Calculated properties

zinc blende GaP, Hg_{Ga}, lowest formation energy configuration for each q / HSE (remark: not checked against measurements) / change in formation energy at a hydrostatic volume change of -1.5% (charge 0): 71 meV / change in formation energy at a hydrostatic volume change of +1.5% (charge 0): -69 meV / change in formation energy at -2% biaxial strain in the (001) plane in the most favourable orientation (charge 0): 35 meV / change in formation energy at +2% biaxial strain in the (001) plane in the most favourable orientation (charge 0): -191 meV / change in formation energy at -1% strain under uniaxial stress along [110] in the most favourable orientation (charge 0): -20 meV / change in formation energy at +1% strain under uniaxial stress along [110] in the most favourable orientation (charge 0): -48 meV
elementary step CH3OH* → CH3O* + H* on EtCp-covered Ir(211) (1.6 EtCp nm⁻²), A = 1.82 nm² / RPBE//rev-vdW-DF2 (remark: not checked against measurements) / reaction energy (each species adsorbed separately): -0.73 eV
Si(111) surface with H termination, reaction GeCl4(g) + H* → GeCl3* + HCl(g) (exchange with a surface group; the two bonds swap partners) at a surface Si atom, surface supercell of 1.15 nm² / HSE06-D3(BJ)//r2SCAN+rVV10 with a ωB97M-V cluster correction (remark: not checked against measurements) / adsorption energy before reaction (negative if bound): -0.40 eV / reaction energy (from the separated reactants to the separated products): -0.29 eV / reaction energy (from the separated reactants to the adsorbed products, before desorption): -0.53 eV / desorption energy of the gaseous product: 0.24 eV
amorphous In-Zn mixed oxide with a molar In-to-Zn ratio of 5:1, O atom (bonded to 4 In; 2.98 Å from the defect) at an O vacancy holding one H (charge -1; as H on metal; the missing O was bonded to 4 In; nearest metals In at 2.0 Å, In at 2.2 Å, In at 2.3 Å, In at 2.4 Å and Zn at 3.3 Å) / LAK on r2SCAN geometries (remark: such values missed their lab check; a learned potential made the glass; it may ionize in a larger cell; metals trap two of the electrons, and in HSE06 such forms are almost never as stable as charge +1) / quadrupole coupling C_Q of ¹⁷O: -3.01 MHz
SiO2(101) (α-cristobalite, 4.9 single silanols/nm²), band of the symmetric C-H stretch of CH3 bonded to Si (3 modes per cell) at the reacting site after the step O-H* + SiMe3(NMe2) → O-SiMe3* + HNMe2, simulation cell of 1.6 nm² / r2SCAN+rVV10 (remark: not checked against measurements; the product may have lower forms) / infrared intensity (per cell, field normal to the surface): 1.4 km/mol
clean Mo(110), band of the bend of CH bonded to two C and two Mo (mixed with the C-C stretch of CH bonded to two C and Mo; the highest in wavenumber of 7 such; one mode per cell) at the reacting site after the step RuCp2 → Ru(C5H5)* + C5H5*, simulation cell of 1.1 nm² / GGA-PBEsol (remark: not checked against measurements; the product may have lower forms) / infrared intensity (per cell, field normal to the surface): 0.0 km/mol
a Si dangling bond (backed by three Si) with added Cl near the interface of HfSiO4 on Si(001), 0.6 Å into the Si from interface 2, the lower (001) face of Si against HfSiO4 / r²SCAN (remark: one site in one model; shallow levels aren't counted; a lower structure may be missing) / stable charge across the gap of Si: 0.00 e
N dangling bond (backed by two Si) with added F near the interface of nitrided SiO2 on Si0.75Ge0.25(110) strained to Si, 0.2 angstroms inside the Si0.75Ge0.25 from interface 2 / r²SCAN (remark: one site in one model; the defect moves or rebonds away from this site; the site was built around H, so may be tight; a lower structure may be missing; not checked against measurements) / binding energy (positive if bound) relative to a free F atom (charge 0 before and after): 1.14 eV / binding energy (positive if bound) relative to a free F atom (Fermi level at the VBM of Si0.75Ge0.25): 1.01 eV / binding energy (positive if bound) relative to a free F atom (Fermi level at mid-gap of Si0.75Ge0.25): 1.14 eV / binding energy (positive if bound) relative to a free F atom (Fermi level at the CBM of Si0.75Ge0.25): 1.14 eV
HfZrO4 [Pc], Al on Zr's site next to interstitial H, net spin 1 μB at charge -1 and 0 μB at charge -2, in a metastable form at charge -1 / DD-r2SCAN (remark: one charge is never the lowest (negative U); the host also self-traps holes; such values missed their lab check) / vertical emission energy if radiative (hole capture at charge -2): 0.94 eV / vertical photoionization energy (hole release from charge -1): 5.36 eV
splitting of adsorbed Al(C2H5)2Cp into adsorbed Al(C2H5)2 and adsorbed cyclopentadienyl on Al/Sc-terminated Al3Sc(111) / rev-vdW-DF2 (remark: this method missed its lab check; an adsorbate's ring lies on the surface, and has nearly left its metal) / activation barrier from the adsorbed reactant: 0.15 eV
B4C [Cm], interstitial Mn / r²SCAN / Bader charge of the Mn atom (defect charge +2): 1.08 e / Bader charge of the Mn atom (defect charge +1): 0.81 e / Bader charge of the Mn atom (defect charge 0): 0.60 e / Bader charge of the Mn atom (defect charge -1): 0.61 e / Bader charge of the Mn atom (defect charge -2): 0.50 e
polar orthorhombic (Pca21) ZrO2 with Ce on 12.5% of the cation sites, with the dopants filling adjacent cation planes in turn, normal to the polar phase's a axis, stress-free, Zr28Ce4O64 cell, single domain, axis 1 the long one and 3 along the polarization as counted from fluorite / r²SCAN (remark: not checked against measurements) / piezoelectric constant d33: -3.1 pm/V / piezoelectric constant d31: -3.4 pm/V / piezoelectric constant d32: -3.4 pm/V / piezoelectric constant d15: -3.3 pm/V / piezoelectric constant d24: 8.9 pm/V / piezoelectric constant d33,f of a clamped film (along c): -5.22 pm/V
C [No. 227], nearest-neighbor Ge_{C}–V_{C} pair, charge -1, spin 1/2, about C2h symmetry, nucleus: C with 4 C at 1.53 to 1.56 Å, 1.53 Å from the atom with the most spin, mean of 4 alike / HSE / principal ¹³C hyperfine value (smallest in size): -5.85 MHz / principal ¹³C hyperfine value (middle in size): -7.19 MHz / principal ¹³C hyperfine value (largest in size): -7.62 MHz / core-polarization part of the isotropic ¹³C hyperfine coupling: 0.57 MHz
aqueous cleavage of the Si-O bond of SiH(CH3)2-OSiH3 (a cluster model of a silylated oxide or low-k film) by acid hydrolysis with H3O⁺, 3 extra explicit H2O, [etchant] = 1 M, associative pathway / LC-ωPBE-D3(BJ)/SMD//B3LYP-D4 (remark: this method missed its lab check; in ωB97M-V/SMD it lies below a neighboring minimum, so is no barrier from that side; probably too high, as the hydronium must stay beside the bond) / Gibbs energy of the first transition state relative to the separated reactants (Si-O forms and 2 H transfers, 25 °C): 83.7 kJ/mol / Gibbs energy of the second transition state relative to the separated reactants (Si-O breaks, 25 °C): 70.2 kJ/mol
ordered In0.25Al0.75P [No. 215], Ti_{i}, chemically ordered alloy / r2SCAN with HSE06 band edges (remark: a lower state may be missing; less sure for a partly filled d or f shell; the host's gap may be too narrow) / transition level above valence band (+2/+1): 0.88 eV / transition level below conduction band (+2/+1): 1.52 eV
alpha-GaN, nearest-neighbor As_{N}–F_{i} pair, charge 0, spin 1/2, about Cs symmetry, nucleus: Ga with 4 N at 1.93 to 1.95 Å, 4.5 Å from the atom with the most spin, mean of 2 alike / r2SCAN on HSE06 geometries (remark: this charge is never the stable one) / quadrupole coupling eQVzz/h of ⁶⁹Ga: 6.34 MHz / net spin on the atom (in its Voronoi cell): 0.003 electrons
one HF molecule on free-standing monolayer 1H-MoS2 with a vacancy of one Mo and three of its S neighbours (cut from the upper face), in its physisorption well on the upper side / HSE06-D3(BJ) on r2SCAN+rVV10 geometries (remark: the defect has reconstructed, with an atom moved to another site; the molecule can also react with the sheet) / computed gap between the filled and empty levels at Γ (in a periodic sheet of 77 atoms): 1.43 eV
β-SiC, Ag_{Si}, 3C polytype, charge -1, spin 1, about C3v symmetry, nucleus: Si with 4 C at 1.84 to 1.90 Å, 1.84 Å from the atom with the most spin, mean of 6 alike / HSE / net spin on the atom (in its Voronoi cell): 0.014 electrons / net s spin on the atom (in its PAW sphere): -0.002 electrons / net p spin on the atom (in its PAW sphere): -0.004 electrons / net d spin on the atom (in its PAW sphere): 0.010 electrons
product complex of the gas-phase abstraction Ru(acac)2(CO)2 + OH → Ru(CH3C(O)CHC(CH2)O)(acac)(CO)2 + H2O, doublet; acac: acetylacetonate / PBE0-D3(BJ)//ωB97X-D3(BJ) (remark: not checked against measurements) / enthalpy at 298 K relative to the separated reactants: -128.5 kJ/mol
cubic GaAs, nearest-neighbor Zn_{Ga}–V_{As} pair, charge +1, spin 1/2, about Cs symmetry, nucleus: As with 4 Ga at 2.45 to 2.46 Å, 6.19 Å from the atom with the most spin / HSE (remark: this charge is never the stable one; the isotropic part lacks core polarization; in a test radical the isotropic part was over 25% off the all-electron value) / isotropic ⁷⁵As hyperfine coupling a: 28.2 MHz / axial ⁷⁵As hyperfine coupling b (A∥ = a + 2b): 4.23 MHz
0.25 ML O(hcp)/Ru(0001) in the (2×2) phase, reaction InMe3 → InMe2* + Me* (dissociative adsorption), surface supercell of 1.01 nm² / r2SCAN+rVV10 (remark: the saddle covers only a later part of the step; the saddle may be that of another motion) / Bader charge of the reacting Ru atom at the transition state: 0.07 e / Bader charge of the reacting O atom at the transition state: -1.08 e / Bader charge of the reacting In atom at the transition state: 1.35 e / Bader charge of the reacting C atom at the transition state: -0.35 e
hydroxylated (0001) surface of α-Al2O3 with a bridging OH density of 15.3 nm⁻², Al atom (in C4H10AlO; bonded to O and C, and to 3 O of the surface) of the adsorbed product of the step O-H* + AlMe2(OiPr) → O-AlMe(OiPr)* + CH4, surface concentration Γ = 0.73 nm⁻² / HSE06 ΔSCF on r2SCAN+rVV10 geometries (remark: its lab check passed, but had no case like this; its calibration, in a metal, may not carry over; the product may have lower forms) / core-level Al 2p3/2 binding energy (from the vacuum level of the adsorbate-free surface, calibrated to one measured line): 77.47 eV
polar o-phase (Pca21) HfO2 (100) film with 6 layers of metal ions and vacuum on both sides, c is the polar axis, 1×2 cell, bare, 1 Al substituting Hf plus 1 F substituting O per 51 Å² cell, in the outermost cation layer / r2SCAN on r2SCAN+rVV10 geometries (remark: not checked against measurements) / solution energy (taking up corundum and HF and giving off monoclinic HfO2 and H2O): -1.636 eV per Al / change on doping in the vacuum-level step (face near the dopants minus far face): 0.77 eV
Si2CN4 [Aea2], Cu on Si's site / HSE / distance from the Cu atom to its nearest neighbour, N (charge -2): 1.92 Å / displacement of the Cu atom from the lattice site (charge -2): 0.24 Å / distance from the Cu atom to its nearest neighbour, N (charge -3): 1.94 Å / displacement of the Cu atom from the lattice site (charge -3): 0.29 Å
gaseous YI2, name: yttrium diiodide / binary-encounter-Bethe (BEB) theory on G0W0 levels//ωB97X-D3(BJ) (remark: not checked against measurements) / total electron-impact ionization cross section at 50 eV: 17.0 Å² / total electron-impact ionization cross section at 70 eV: 16.4 Å² / total electron-impact ionization cross section at 100 eV: 14.9 Å² / total electron-impact ionization cross section at 200 eV: 10.7 Å² / total electron-impact ionization cross section at 500 eV: 5.84 Å² / total electron-impact ionization cross section at 1000 eV: 3.44 Å²
Ge(111) with a full monolayer of atomic H in atop positions, ordered monolayer of the alkene C8H8 (Ge-H* + R-CH=CH2 → Ge-CH2CH2R*, R = phenyl), 3.61 × 10¹⁴ molecules/cm², 2 per cell / BEEF-vdW on rev-vdW-DF2 geometries (remark: not checked against measurements) / reaction energy per molecule (from the uncoated surface and the gas, negative if favourable): -1.36 eV
Ru(C2H4)Cl3* → RuCl3* + C2H4* on Al/Ru-terminated RuAl(110) / harmonic transition-state theory on rev-vdW-DF2 (remark: this method missed its lab check on barriers) / log10 of the forward rate constant in s⁻¹ (200 °C): 11.5 / log10 of the forward rate constant in s⁻¹ (300 °C): 11.7 / log10 of the forward rate constant in s⁻¹ (400 °C): 11.9 / log10 of the backward rate constant in s⁻¹ (300 °C, per site at unit coverages): 11.9
amorphous In-Ga mixed oxide with a molar In-to-Ga ratio of 1:5, 60 Ga atoms, non-defective cell, melt-quench realization 6 / HSE06 on r2SCAN geometries (remark: such values missed their lab check; a learned potential made the glass) / mean size of the quadrupole coupling C_Q of ⁷¹Ga (over all): 16.4 MHz / mean size of the quadrupole coupling C_Q of ⁷¹Ga (over the 41 bonded to 4 O): 16.8 MHz / mean size of the quadrupole coupling C_Q of ⁷¹Ga (over the 19 bonded to 5 O): 15.4 MHz
amorphous In2O3, In atom (bonded to 6 O; 3.62 Å from the defect) at interstitial H (charge +1; as a hydroxyl; nearest metals In at 2.6 Å, In at 2.6 Å, In at 2.6 Å, In at 2.7 Å and In at 2.8 Å) / r²SCAN (remark: not checked against measurements; a learned potential made the glass; without the cell's charged background, about 0.2 eV higher per unit of positive charge; with the core hole its sign may differ) / initial-state In 1s binding-energy shift (relative to its element's mean in the defect-free film): -0.43 eV / initial-state In 1s binding-energy shift (relative to the same atom without the defect): 0.05 eV
amorphous 1:2:1 indium-gallium-zinc oxide, O atom (bonded to 2 Ga and 1 Zn; 2.76 Å from the defect) at an O vacancy holding one H (charge +1; as H on metal; the missing O was bonded to 2 Ga and 1 Zn; nearest metals Ga at 1.6 Å, Zn at 2.6 Å, Ga at 2.7 Å, Ga at 2.9 Å and Ga at 3.1 Å) / HSE06 on r2SCAN geometries (remark: such values missed their lab check; a learned potential made the glass) / quadrupole coupling C_Q of ¹⁷O: 5.91 MHz
cyclo[CH(SiH3)CHCHCHCH]* + * → cyclo[CH(SiH2)CHCHCHCH]* + H* on Si-terminated ZrSi2(021), Miller indices referred to axes with c < a < b / harmonic transition-state theory on r2SCAN+rVV10//rev-vdW-DF2 (remark: the same calculation in rev-vdW-DF2 missed its lab check on barriers; the barrier may be too low, as DFT didn't follow the whole path) / log10 of the forward rate constant in s⁻¹ (200 °C): 6.1 / log10 of the forward rate constant in s⁻¹ (300 °C): 7.1 / log10 of the forward rate constant in s⁻¹ (400 °C): 7.8 / log10 of the backward rate constant in s⁻¹ (300 °C, per site at unit coverages): -0.1 / log10 of the reaction probability per collision from the gas (300 °C): 0.0
reaction Cu(hfac)(vtms)* → Cu(hfac)* + vtms* on Al-terminated θ-CuAl2(001) precovered with 21.9 Cu per nm², 1.83 nm² cell, hfac: hexafluoroacetylacetonate, vtms: vinyltrimethylsilane, SiC5H12 / harmonic transition-state theory on rev-vdW-DF2 (remark: this method missed its lab check on clean surfaces' barriers; the surface itself rearranges; counts from the reactant's rearranged layer; the layer is metastable; may be too fast, as any rise to the separated fragments isn't counted) / log10 of the reaction probability per collision from the gas (300 °C): 0.0